orthorhombic Pb<sub>2</sub>SnSSe<sub>2</sub> (Imm2, no. 44), (100) surface, d<sub>slab</sub> = 8.5 Å; vdW-DF; electron affinity (EA): 3.39 eV
rhombohedral KScSeTe (R3m, no. 160), (11-20) surface, d<sub>slab</sub> = 8.2 Å; PBEsol; electron affinity (EA): 3.05 eV
trigonal CaMg<sub>2</sub>PBi (P3m1, no. 156), (11-20) surface, d<sub>slab</sub> = 4.5 Å; r2SCAN; electron affinity (EA): 2.91 eV
monoclinic TlZnCl<sub>3</sub> (C2/m, no. 12), (001) surface, d<sub>slab</sub> = 4.9 Å; vdW-DF3-opt1; electron affinity (EA): 3.00 eV
trigonal In<sub>4</sub>P<sub>3</sub>As (P3m1, no. 156), (11-20) surface, d<sub>slab</sub> = 4.2 Å; r²SCAN+D3(BJ)-ATM; electron affinity (EA): 3.50 eV
GaAl4P2Sb3 (Cm), (010) surface, 4.2 Å film; r2SCAN; electron affinity (EA): 3.63 eV
rhombohedral Sn<sub>2</sub>HfSiO<sub>6</sub> (R3, no. 146), 2D form, 1 layer thick; LDA; electron affinity (EA): 2.11 eV
rhombohedral In<sub>2</sub>Al<sub>3</sub>P<sub>5</sub> (R3m, no. 160), (11-20) surface, d<sub>slab</sub> = 4.0 Å; HSEsol; electron affinity (EA): 3.50 eV